Simulation summary

a (001) superlattice of rock-salt MgO and CaO (2 and 2 cation planes in turn, stress-free, space group P4/nmm, pseudocubic axes a ≤ b) was studied in LDA (remark: not checked against measurements), where its unit-cell edge length a equals 4.517 Å, its lattice parameter b equals 4.517 Å, its unit-cell edge length c equals 4.404 Å and its volume per formula unit equals 22.46 Å^3. Within LAK on r²SCAN geometries, a Zn atom (bonded to 4 O; to 3 O without the defect; 2.42 Å from the defect) at interstitial H (charge -1; as a hydroxyl; nearest metals Zn at 2.4 Å, Ga at 2.9 Å, In at 2.9 Å, In at 2.9 Å and In at 3.0 Å) in amorphous mixed oxide of indium, gallium and zinc in the atomic proportions 2:1:1 (remark: such values missed their lab check; a learned potential made the glass; it may ionize in a larger cell; metals trap two of the electrons, and in HSE06 such forms are almost never as stable as charge +1) is found to have a C_Q(⁶⁷Zn) of 50.4 MHz. Diffusion of Ni-site Au via Ni vacancies in MnP-type nickel monosilicide (path: the lowest for long-range travel along one line) was studied in RPBE (remark: a rival form or path lies close; not checked against measurements), where its lowest principal value of the migration dipole tensor, P_saddle − ⟨P_ground⟩ with the ground state averaged over its orientations (positive when it dilates the lattice) equals 0.3 eV, its intermediate principal component of the activation elastic dipole, saddle point minus orientation-averaged ground state (positive if it expands the crystal) equals 3.4 eV and its maximum eigenvalue of the elastic dipole difference P_saddle − ⟨Pgs⟩, with ⟨ ⟩ the average over orientations (positive = expansive) equals 5.8 eV. An O self-interstitial (O_i) in orthorhombic hafnium oxide (HfO2) in Pca21, orthorhombic (in its lowest form at each charge) was studied in DD-r²SCAN (remark: not checked against measurements), where its ε(0/2−) − Ev equals 2.71 eV, its pressure coefficient of the (0/-2) transition level relative to the valence band maximum equals 4 meV/GPa and its ∂(E_CBM − ε(0/-2))/∂P equals 7 meV/GPa. Within harmonic transition-state theory on RPBE//rev-vdW-DF2, the bond scission of adsorbed WOBr3 that gives WBr3* and O* on tungsten (110) (remark: a bond is so stretched that an adsorbate may be little more than its pieces; the barrier may be far too high, as the path may not begin at the reactant's lowest pose; no saddle, as the path falls straight to the products; a reactant or product has no intact minimum; further bonds break past the saddle) is found to have a base-10 logarithm of the forward reaction rate constant in s⁻¹ at 200 °C of 6.5, a base-10 logarithm of the forward reaction rate constant in s⁻¹ at 300 °C of 7.6 and a base-10 logarithm of the forward reaction rate constant in s⁻¹ at 400 °C of 8.3. Within r²SCAN+rVV10, monoclinic Hf0.5Zr0.5O2, space group P21/c, doped with manganese (9.38% of cation sites) and containing 4.69% compensating oxygen vacancies (stress-free, one quasi-random Zr15Hf14Mn3O61 cell) is found to have a mean net Bader charge of Mn of 1.52 e, a mean net Bader charge of Hf of 2.71 e, a mean net Bader charge of Zr of 2.67 e and a mean net Bader charge of O of -1.35 e. Within DD-PBE0 on HSE06 geometries, C at the Si position (C_Si) in alpha-quartz silica in P3221, trigonal (charge +1, spin 1/2, about C1 symmetry, nucleus: Si with 4 O at 1.61 to 1.62 Å, 4.18 Å from the atom with the most spin) is found to have a net spin within the atom's Voronoi cell of 0.000 electrons. Within scalar-relativistic PBE0, a neutral B atom interacting with a neutral Re atom in vacuum (lowest electronic state found, relative to the separate atoms) (remark: not checked against measurements) is found to have an interaction energy at a separation of 0.2 Å of 5996.2 eV, an interaction energy at a separation of 0.25 Å of 3650.6 eV, an interaction energy at a separation of 0.3 Å of 2383.8 eV, an interaction energy at a separation of 0.35 Å of 1617.2 eV, an interaction energy at a separation of 0.4 Å of 1124.1 eV and an interaction energy at a separation of 0.45 Å of 800.0 eV. The Li–Ge complex (Li_Ga–Ge_Ga) in gallium nitride (GaN) (charge -1, Cs symmetry, local vibrational mode: the 7th highest of 8, in a phonon gap) was studied in r2SCAN (remark: its lab check passed, but had no case like this), where its ν_harm equals 421 cm^-1, its harmonic wavenumber ν̃ of the ⁶Li-labeled defect (⁶Li replacing ⁷Li) equals 431 cm^-1 and its mode wavenumber in the harmonic approximation (one N 2.08 Å from the defect's Li labelled as ¹⁵N rather than ¹⁴N) equals 417 cm^-1. Within LAK on r²SCAN geometries, a Ga atom (bonded to 4 O at 1.87 to 1.91 Å) in a-Ga2O3 (defect-free, quenched sample 4) (remark: such values missed their lab check; a learned potential made the glass) is found to have a C_Q(⁷¹Ga) of -17.9 MHz. Within r²SCAN+rVV10, a surface Ru atom (bonded to 9 Ru, and to I of the adsorbate; level with the adsorbate-free surface's top heavy atom) beside intact adsorbed HI on adsorbate-free Ru (0001) facet (coverage 0.99 per nm²) (remark: at best metastable, as a reacted form is lower) is found to have a minimum bond distance r_min(Ru–Ru) of 2.60 Å, a longest Ru–Ru bond length of 2.74 Å and a ruthenium–iodine bond distance to the adsorbate of 2.67 Å. Within r²SCAN+rVV10, wurtzite GaN with Sc on 16.7% of the cation sites, with the dopants confined to every second basal plane (stress-free, Ga40Sc8N48 cell, uniform polarization reversal through the layered hexagonal structure) is found to have a Psp (half the switching charge along c) of 126.4 μC/cm², a mean anion displacement between the two polarization states, relative to the cations of 1.250 Å and a path-averaged effective charge of an anion of -2.98 e. Within rev-vdW-DF2, the sublimation 1/2 Zr2(acac)2(OiPr)6(s) → ZrC14H28O5(g) (molecular crystal, space group P-1, 1 formula unit per primitive cell) (remark: this method missed its lab check on differences between like compounds; the volume may be wrong, to judge by measurements; this functional's sublimation energies depend on the pseudopotentials) is found to have a sublimation energy at 0 K without ZPE of 174.5 kJ mol⁻¹ and a ΔH_sub(298 K) of 171.0 kJ mol⁻¹. In ad-cluster of 4 atoms on Cu(100) (unreacted with the surface) was studied in RPBE (remark: the same calculation in r2SCAN+rVV10 missed its lab check), where its energy of the heaped or upright form less the flat-lying form equals 0.53 eV. Heusler AuCuZn2 (r2SCAN structure) was studied in r²SCAN + Boltzmann transport with a constant mean free path (remark: not checked against measurements; the lattice has imaginary phonons at 295 K in one or more functionals), where its three-axis average of the transverse orbital MR at a field-mean free path product of 100 T nm equals 0.50 %, its three-axis average of the transverse orbital MR at a field-mean free path product of 1000 T nm equals 18 %, its relative resistivity change from orbital motion in a longitudinal magnetic field, averaged over three axes at Bℓ = 100 T nm equals 0.22 % and its relative resistivity change from orbital motion in a longitudinal magnetic field, averaged over three axes at Bℓ = 1000 T nm equals 8.6 %. the rupture of the Si–N linkage of Si(NH2)(OH)2–NH2 (a molecular model of silicon nitride) on reaction with the F⁻ ion in water (3 further explicit waters, etchant at 1 mol/L, associative path) was studied in PBE0-D3(BJ)/SMD//B3LYP-D4 (remark: this method missed its lab check; in ωB97M-V/SMD it lies below a neighboring minimum, so is no barrier from that side), where its ΔG(TS3, H transfer) vs. separated reactants at 25 °C equals 27.6 kJ mol⁻¹. a single oxygen atom on an unsupported h-BN monolayer missing one boron atom (at the transition state for passing through) was studied in r²SCAN+rVV10 (remark: a lower path may be missing), where its maximum guest harmonic frequency in the rigid-sheet approximation equals 770 cm^-1, its 2nd highest guest harmonic frequency in the rigid-sheet approximation equals 765 cm^-1 and its harmonic wavenumber of the guest with the sheet held still (3rd highest mode, negative if imaginary) equals -229 cm-1. Within r²SCAN-D4//ωB97X-D3(BJ), the gas-phase ligand exchange Rh(CH2CHCH2)3 + BH3 → RhH(CH2CHCH2)2 + BH2CH2CHCH2 (remark: not checked against measurements) is found to have an enthalpy of reaction at 298 K of 0.7 kJ mol⁻¹. orthorhombic Rh2Si in Pnma, orthorhombic was studied in PBEsol (remark: not checked against measurements), where its ρ₀λ product along a (constant mean free path approximation) equals 13.0 ×10⁻¹⁶ Ω m², its resistivity–mean free path product for transport along b, constant-λ approximation equals 15.0 ×10⁻¹⁶ Ω m², its c-axis ρ₀λ figure of merit in the constant-mean-free-path approximation equals 11.8 ×10⁻¹⁶ Ω m² and its (ρ₀λ)_avg, average over transport directions, constant mean free path equals 13.1 ×10⁻¹⁶ Ω m². Within rev-vdW-DF2, CHCHCHCC adsorbed on the Si-terminated NbSi2(10-12) surface (remark: this method missed its lab check) is found to have a reaction energy of formation from gaseous CH4 and gaseous H2 of 5.01 eV. Within PBE0-D3(BJ) on r²SCAN+rVV10 geometries, the reaction Si-O + H2O → Si-OH + H-O of one molecule with one Si-O bond in SiCO glass without hydrogen (carbon content 9 at.%, represented by Si42C10O64) (lowest found in a search over such bonds) (remark: barely checked against measurements; the glass is a bond-switching model; probably about 0.2 eV too low, to judge by coupled cluster on molecules) is found to have an energy of the transition state with respect to the separated reactants (free molecule and glass) of -0.15 eV. monoclinic ZrO2, space group P21/c, doped with neodymium (6.25% of cation sites) and containing 1.56% compensating oxygen vacancies (clamped to the polar phase's (001) plane at +2% biaxial strain, in its own lowest orientation, one quasi-random Zr30Nd2O63 cell) was studied in r2SCAN (remark: not checked against measurements), where its orientationally averaged static dielectric constant, clamped cell equals 20.6, its clamped static ε⊥ with the long axis and the twofold axis in-plane equals 23.2, its ε∞ (mean) equals 4.78, its smallest eigenvalue of the static εr tensor at zero strain change equals 17.5, its intermediate principal static dielectric constant at constant strain equals 21.1 and its largest principal static dielectric constant at fixed strain equals 23.2. The reaction GeH4(g) → GeH3* + H* (dissociative adsorption) at two bonded surface atoms (bare Ge and bare Ge) on Ge(110) surface with all other surface sites capped by H (1.36 nm² cell) was studied in RPBE//r²SCAN+rVV10 (remark: not checked against measurements), where its binding energy before reaction (negative if bound) equals 0.18 eV and its energy of reaction, from isolated reactants to product equals -0.90 eV. Within r²SCAN on HSE06 geometries, a Tc dopant on a Ga site in indium gallium zinc oxide in No. 10 (Ga and Zn ordered in rows, charge +2, spin 1, about Cs symmetry, nucleus: Tc with 5 O at 1.78 to 2.10 Å, part of the defect and with the most spin) is found to have a net spin within the atom's Voronoi cell of 1.442 electrons.